* Rb$_2$CaZn$_2$Se$_4$ [C2/m, monoclinic], (010) facet, d$_{slab}$ = 6.2 Å: HSE06 hybrid DFT EA 2.7 eV
* Zr$_2$TiGeO$_8$ [Cmmm, orthorhombic], (100) facet, d$_{slab}$ = 9.9 Å: DFT-LDA EA 6.7 eV
* pseudobrookite-type Sc$_2$TiO$_5$, (001) facet, d$_{slab}$ = 10.0 Å: HSE06 hybrid DFT EA 3.1 eV
* AlSiO$_3$, (10$\bar{1}$0) thin film, thickness ≈ 8 Å, indices referred to the ordered cell: mBEEF EA 2.1 eV
* ordered Mg$_{0.4}$Cd$_{0.6}$S$_{0.2}$Te$_{0.8}$ [Imm2, orthorhombic], (100) facet, d$_{slab}$ = 4.5 Å: DFT (PBEsol) EA 3.3 eV
* SrGaN [P4/nmm], (100) surface, 5.7 Å film: DFT (PBEsol) EA 3.4 eV
* ordered PbSnSe$_{0.5}$Te$_{1.5}$ [C2/m, monoclinic], (010) facet, d$_{slab}$ = 11.1 Å: DFT (PBEsol) EA 4.2 eV
* NiBiO4 [I41md], (110) surface, 9.5 Å film: HISS (remark: doubtful: this k-mesh is coarse for a metal) EA 6.6 eV
* orthorhombic silicon diphosphide [Pnma, orthorhombic], two-dimensional structure, layer number N = 1: HSE06+D3(BJ) EA 3.9 eV
* Tl$_3$Cd$_2$I$_7$ [Pbam, orthorhombic], (010) facet, d$_{slab}$ = 22.1 Å: HSE06 hybrid DFT EA 3.5 eV
* Na$_3$LuCl$_6$ [R$\bar{3}$, rhombohedral], (10$\bar{1}$0) facet, d$_{slab}$ = 8.1 Å: HSE06 hybrid DFT EA 1.9 eV
* PbZrF$_6$ (lead hexafluorozirconate), (110) thin film, ~9 Å thick, outermost F replaced by H: DFT-LDA EA 3.3 eV
* BaSe$_2$S [P$\bar{4}$2$_1$m, tetragonal], (100) facet, d$_{slab}$ = 10.6 Å: HSE06 hybrid DFT EA 3.6 eV
* RbErO$_2$ [R$\bar{3}$m, rhombohedral], (11$\bar{2}$0) facet, d$_{slab}$ = 5.2 Å: r2SCAN meta-GGA EA 1.4 eV
* NiCuF$_6$ [R$\bar{3}$, rhombohedral], (11$\bar{2}$0) facet, d$_{slab}$ = 12.2 Å: r2SCAN+rVV10 (remark: doubtful: the run may have ended in a false, metastable or unconverged electronic or spin state) EA 9.0 eV
* ZrTeS$_4$, neutral Zr-on-Te antisite defect (Zr$_\text{Te}$) in a sheet, supercell size: 36 atoms: HISS EA 4.6 eV
* LaAuO [R$\bar{3}$m, rhombohedral], (11$\bar{2}$0) facet, d$_{slab}$ = 4.1 Å: r2SCAN+D3(BJ)-ATM EA 2.5 eV
* Sr$_2$NF (strontium nitride fluoride) [Fd$\bar{3}$m, cubic], (001) facet, d$_{slab}$ = 7.9 Å: r2SCAN meta-GGA EA 1.4 eV
* AgCd2GaO4 [I-42m], (100) surface, 12.8 Å film: MS-B86bl EA 6.1 eV
* K2TlCl3 [Immm], (001) surface, 13.3 Å film: r2SCAN meta-GGA EA 0.9 eV
* K2HfH6 [P-62m], (10-10) surface, 16.3 Å film: revTPSS EA 0.6 eV
* PdSnS$_4$ [P2/m, monoclinic], two-dimensional structure, N = 2 layers: MS-B86bl EA 5.1 eV
* Ba$_2$HfS$_2$Se$_2$ [I4/mmm, tetragonal], (100) facet, d$_{slab}$ = 12.3 Å: HSE06 hybrid DFT EA 3.4 eV
* Al$_4$NP$_3$ [R3m, rhombohedral], (11$\bar{2}$0) facet, d$_{slab}$ = 5.5 Å: r2SCAN meta-GGA EA 4.7 eV